{"formula": "bare Ge(100), with buckled dimers (p(2×2))", "case": "reaction SiH2(NEt2)2 → SiH2(NEt2)* + NEt2* (dissociative adsorption), 1.28 nm² cell", "xc": "r2SCAN+rVV10", "remark": "crowded by its periodic images", "difference in zero-point energy between the transition state and the adsorbed state [eV]": -0.01, "zero-point correction to ETS, with the separated reactants as the zero of energy [eV]": 0.01}
{"formula": "OH-terminated α-cristobalite SiO2(101), 4.9 single SiOH/nm²", "case": "reaction O-GaCl2* + H → O-GaCl* + HCl (ligand's removal by a hydrogen atom; following O-H* + GaCl3 → O-GaCl2* + HCl; the grafted Ga is bonded to one O and one OH of the surface), 1.63 nm² supercell", "xc": "r2SCAN+rVV10", "difference in zero-point energy between the transition state and the adsorbed state [eV]": 0.01, "zero-point correction to ETS, with the separated reactants as the zero of energy [eV]": 0.04, "zero-point energy correction to the adsorption energy before reaction [eV]": 0.03, "zero-point vibrational energy (ZPVE) correction to the reaction energy between separated reactants and separated products [eV]": 0.13}
{"formula": "Cl-covered Ge(001)-2×1", "case": "reaction BH3(g) + Cl* → BH2* + HCl(g) (exchange with a surface group; the two bonds swap partners) at a surface Sn atom next to Ge, 2.56 nm² cell", "xc": "r2SCAN+rVV10", "remark": "the saddle covers only part of the step", "difference in zero-point energy between the transition state and the adsorbed state [eV]": -0.10, "zero-point correction to ETS, with the separated reactants as the zero of energy [eV]": 0.00}
{"formula": "monoclinic HfO2(-111) hydroxylated to 2.3 terminal OH/nm² and 2.3 bridging OH/nm², with 2.3 H2O/nm²", "case": "reaction O-H* + AlCl3 → O-AlCl2* + HCl (first ligand exchange), cell area 1.31 nm²", "xc": "r2SCAN+rVV10", "remark": "other bonds change too", "ZPE(TS) − ZPE(adsorbed reactants) [eV]": -0.15, "ΔZPE‡ relative to the separated reactants [eV]": -0.09, "change in zero-point energy from isolated reactants to isolated products [eV]": -0.10}
{"formula": "otherwise H-covered Si(001)-2×1 with rebonded SB steps", "case": "reaction SiH3CH3(g) → SiH3* + CH3* (dissociative adsorption) at the two atoms of the upper terrace's last dimer (bare Si and bare Si), 4.73 nm² cell", "xc": "r2SCAN+rVV10", "remark": "a bare dimer is flat rather than buckled in some state", "difference in zero-point energy between the transition state and the adsorbed state [eV]": -0.06, "zero-point correction to ETS, with the separated reactants as the zero of energy [eV]": -0.04, "zero-point energy correction to the adsorption energy before reaction [eV]": 0.02, "change in zero-point energy from the separated reactants to the product [eV]": 0.03}
{"formula": "AlN(10-10) surface with every top-layer Al capped by one NH2 and every top-layer N capped by one H", "case": "reaction N-AlMe(OiPr)* + NH2 → N-Al(NH2)(OiPr)* + Me (ligand's substitution by a radical; following N-H* + AlMe2(OiPr) → N-AlMe(OiPr)* + CH4; the grafted Al is bonded to one N and one NH2 of the surface), 0.93 nm² supercell", "xc": "r2SCAN+rVV10", "difference in zero-point energy between the transition state and the adsorbed state [eV]": 0.03, "zero-point correction to ETS, with the separated reactants as the zero of energy [eV]": 0.12, "zero-point energy correction to the adsorption energy before reaction [eV]": 0.09, "zero-point vibrational energy (ZPVE) correction to the reaction energy between separated reactants and separated products [eV]": 0.03}
{"formula": "hydroxylated α-Al2O3(0001) surface bearing 15.3 bridging OH per nm²", "case": "reaction O-H* + O-Ta(OH)4* → (O)2Ta(OH)3* + H2O (condensation; following O-H* + TaCl5 → O-TaCl4* + HCl and then O-TaCl4* + H2O → O-TaCl3(OH)* + HCl and then O-TaCl3(OH)* + H2O → O-TaCl2(OH)2* + HCl and then O-TaCl2(OH)2* + H2O → O-TaCl(OH)3* + HCl and then O-TaCl(OH)3* + H2O → O-Ta(OH)4* + HCl; the grafted Ta is bonded to one O and two OH of the surface), cell area 1.37 nm²", "xc": "r2SCAN+rVV10", "zero-point-energy contribution to the activation barrier [eV]": -0.10, "change in zero-point energy on reaction to the separated products [eV]": -0.13}